{"formula": "orthorhombic Ti13In3", "sg": "Amm2", "xc": "r2SCAN", "V/N [Å^3/atom]": 18.2}
{"formula": "triclinic Ga2Si3O8", "sg": "P-1", "xc": "r2SCAN", "V/N [Å^3/atom]": 14.3}
{"formula": "tetragonal NbMo4Ni4P4", "sg": "I4/m", "xc": "r2SCAN", "V/N [Å^3/atom]": 12.6}
{"formula": "orthorhombic TiNiP2", "sg": "Pnma", "xc": "r2SCAN", "V/N [Å^3/atom]": 13.2}
{"formula": "trigonal HgSbP", "sg": "P3m1", "xc": "r2SCAN+rVV10", "V/N [Å^3/atom]": 23.9}
{"formula": "cubic AgGa5S8", "sg": "F-43m", "xc": "r2SCAN", "V/N [Å^3/atom]": 19.3}
{"formula": "tetragonal LaLu7Bi8O32", "sg": "I4", "xc": "B3LYP", "V/N [Å^3/atom]": 13.2}
{"formula": "PdSnSe", "sg": "P213", "xc": "r2SCAN", "V/N [Å^3/atom]": 21.1}
{"formula": "InSbSe", "sg": "Pnma", "xc": "r2SCAN+rVV10", "V/N [Å^3/atom]": 29.5}
{"formula": "rhombohedral Sc2MgC", "sg": "R-3m", "case": "no spin", "xc": "r2SCAN", "V/N [Å^3/atom]": 19.3}
{"formula": "triclinic Fe7Co4Ga", "sg": "P-1", "xc": "r2SCAN", "V/N [Å^3/atom]": 11.7}
{"formula": "orthorhombic LiFeSnO4", "sg": "Imma", "xc": "HSE06", "V/N [Å^3/atom]": 11.4}
{"formula": "monoclinic K2Zn2Se3", "sg": "C2/c", "xc": "r2SCAN+rVV10", "V/N [Å^3/atom]": 26.3}
{"formula": "LuSc15W16N48", "sg": "R3", "xc": "r2SCANh", "V/N [Å^3/atom]": 11.5}
{"formula": "trigonal Sr2VO3", "sg": "P-3m1", "xc": "r2SCAN+U", "V/N [Å^3/atom]": 14.3}
{"formula": "delafossite LuAgO2", "sg": "R-3m", "xc": "HSE06", "V/N [Å^3/atom]": 15.8}
{"formula": "monoclinic Pb7Ti12SnO32", "sg": "Cm", "xc": "HSE06+D3", "V/N [Å^3/atom]": 13.4}
{"formula": "orthorhombic Ca3CuAg2", "sg": "Pnma", "xc": "r2SCAN+rVV10", "V/N [Å^3/atom]": 25.6}
{"formula": "monoclinic AgPtO2", "sg": "P2/m", "xc": "r2SCAN", "V/N [Å^3/atom]": 13.6}
{"formula": "Li4Hf3S8", "sg": "R-3m", "xc": "r2SCAN+rVV10", "V/N [Å^3/atom]": 19.8}
{"formula": "AgPbBr3", "sg": "Cmcm", "xc": "r2SCAN+rVV10", "V/N [Å^3/atom]": 27.7}
{"formula": "Ta4NiAl", "sg": "P4/mcc", "xc": "r2SCAN", "V/N [Å^3/atom]": 16.4}
{"formula": "triclinic Sr3HfSn12O16", "sg": "P1", "xc": "r2SCAN", "V/N [Å^3/atom]": 18.8}
{"formula": "orthorhombic RbBiCdTe3", "sg": "Cmcm", "xc": "r2SCAN+rVV10", "V/N [Å^3/atom]": 35.7}
{"formula": "monoclinic La8Ir8O23(CO)", "sg": "Pm", "case": "no spin", "xc": "r2SCAN", "V/N [Å^3/atom]": 12.5}
{"formula": "tetragonal NdRh2GeSi", "sg": "P4/mmm", "xc": "r2SCAN", "V/N [Å^3/atom]": 17.5}
{"formula": "In2HfI6", "sg": "R-3", "xc": "r2SCAN+rVV10", "V/N [Å^3/atom]": 39.8}
{"formula": "monoclinic Ti9In3O2", "sg": "C2/m", "xc": "r2SCAN", "V/N [Å^3/atom]": 15.7}
{"formula": "tetragonal Mn2Fe3Ge", "sg": "I41/amd", "xc": "r2SCAN", "V/N [Å^3/atom]": 12.7}
{"formula": "MgPd4Cu", "sg": "Cmmm", "xc": "r2SCAN", "V/N [Å^3/atom]": 14.4}
{"formula": "tetragonal Sc2NbN3", "sg": "I4/mmm", "xc": "r2SCAN", "V/N [Å^3/atom]": 11.0}
{"formula": "orthorhombic MnGa2F6", "sg": "Imma", "xc": "r2SCAN+U", "V/N [Å^3/atom]": 16.0}